Calculated properties

Formula & Space group & Case & Theory & Remark & Surface energy [J/m²] \\
\hline
Au8Ag3Ga2 & Cmmm & (110) surface, 13.9 Å film & PET-OMat-S (machine-learned potential) & - & 0.7 \\
Zr3TiO8 & Cmmm & (010) surface, 10.2 Å film & SG4 & doubtful: it includes the strain energy of another functional's geometry & 1.0 \\
tysonite-type BiF$_{3}$ & - & (0001) slab, 3.6 Å film & HSE06 & - & 0.3 \\
strontium magnesium palladium silicide (SrMgPdSi$_{2}$) & No. 119 & (100) slab, 6.3 Å film & PBEsol & - & 1.2 \\
Hf-Ni-Zn-Ga compound Hf$_{2}$Ni$_{4}$ZnGa & No. 164 & (10-10) slab, 10.5 Å film & r2SCAN & - & 2.5 \\
Pt-Cu compound Pt$_{3}$Cu & No. 123 & (110) slab, 9.7 Å film & r2SCAN & - & 2.1 \\
Cd2 S1 Se1 & No. 141 & (110) slab, 5.9 Å film & LDA & doubtful: it includes the strain energy of another functional's geometry & 0.9 \\
calcium zinc phosphide (CaZnP) & No. 12 & (110) slab, 3.7 Å film & r2SCAN & - & 1.0 \\
S1 Se2 Te1 Zn4 & No. 160 & (11-20) slab, 6.0 Å film & r2SCAN+D3(BJ) & - & 0.5 \\
Zr-Zn-In compound Zr$_{4}$ZnIn & No. 12 & (010) slab, 7.8 Å film & vdW-DF-C09 & doubtful: it includes the strain energy of another functional's geometry & 2.0 \\
Sc-Zn-Ga compound ScZn$_{2}$Ga$_{2}$ & No. 139 & (100) slab, 7.8 Å film & OFR2 & doubtful: it includes the strain energy of another functional's geometry & 1.4 \\
indium gallium phosphide (In$_{3}$GaP$_{4}$) & No. 121 & (100) slab, 11.5 Å film & PET-OMat-S (machine-learned potential) & - & 0.9 \\
AgCuAl & P21/m & (010) surface, 4.4 Å film & MACE-MPA-0 (machine-learned potential) & - & 0.8 \\
MgScAu2 & P63/mmc & (10-10) surface, 11.8 Å film & HSE06 & doubtful: it includes the strain energy of another functional's geometry & 1.6 \\
Sr-Pd-Ag compound Sr$_{2}$PdAg & No. 225 & (110) slab, 7.9 Å film & PET-MAD-S 1.6 (machine-learned potential) & - & 0.6 \\
C14 HfFe$_{2}$ & - & (10-10) slab, 8.4 Å film & PBEsol & - & 2.8 \\
rock-salt NpTe & - & (110) slab, 8.6 Å film & MACE-MPA-0 (machine-learned potential) & - & 0.8 \\
Sc-Sn-Bi compound Sc$_{5}$SnBi$_{4}$ & No. 87 & (100) slab, 9.4 Å film & HSE06 & doubtful: it includes the strain energy of another functional's geometry & 0.8 \\
tungsten titanium oxide (WTi$_{3}$O$_{8}$) & No. 71 & (001) slab, 10.0 Å film & MACE-MPA-0 (machine-learned potential) & - & 0.5 \\
Pt-Cu compound Pt$_{4}$Cu & No. 87 & (100) slab, 9.1 Å film & MACE-MPA-0 (machine-learned potential) & - & 2.1 \\
Co-Pd-Zn compound CoPdZn$_{2}$ & No. 123 & (110) slab, 8.2 Å film & r2SCAN & - & 1.3 \\
Ta-W-Co compound Ta$_{2}$WCo$_{9}$ & No. 164 & (0001) slab, 6.2 Å film & PBEsol & - & 3.0 \\
Sr-La-Au compound SrLa$_{5}$Au$_{6}$ & No. 65 & (100) slab, 7.9 Å film & MACE-MPA-0 (machine-learned potential) & - & 0.6 \\
Y3Se2S2 & C2/m & (001) surface, 20.4 Å film & r2SCAN & - & 0.5 \\